Calculations on Ba2VO4 [I4/mmm] with r2SCAN (remark: without LO-TO splitting) yield a highest optical phonon frequency at Γ of 558 cm-1.
Calculations on CdZn3S3Se [P3m1] with PET-OMAD-S (machine-learned potential) (remark: without LO-TO splitting) yield a highest optical phonon frequency at Γ of 327 cm-1.
Calculations on Ta5VCoSb [Pmm2] with SevenNet-l3i5 (machine-learned potential) (remark: without LO-TO splitting) yield a highest optical phonon frequency at Γ of 244 cm-1.
Calculations on Sn4P5 [C2/m] with SevenNet-l3i5 (machine-learned potential) (remark: doubtful: it relaxed to a cell whose proportions differ from the given one's by over 8%; without LO-TO splitting) yield a highest optical phonon frequency at Γ of 289 cm-1.
Calculations on Co3Pt2Ni [P3m1] with SevenNet-l3i5 (machine-learned potential) (remark: without LO-TO splitting) yield a highest optical phonon frequency at Γ of 338 cm-1.
With PBEsol, we obtain for Fe3Au8 [C2/m] (remark: without LO-TO splitting) a highest optical phonon frequency at Γ of 178 cm-1.
With SevenNet-l3i5 (machine-learned potential), we obtain for Mn5Co6Cd [Cmmm] (remark: without LO-TO splitting) a highest optical phonon frequency at Γ of 249 cm-1.
Calculations on Ba2Mg4GaSn3 [P-4m2] with PET-OMat-S (machine-learned potential) (remark: without LO-TO splitting) yield a highest optical phonon frequency at Γ of 242 cm-1.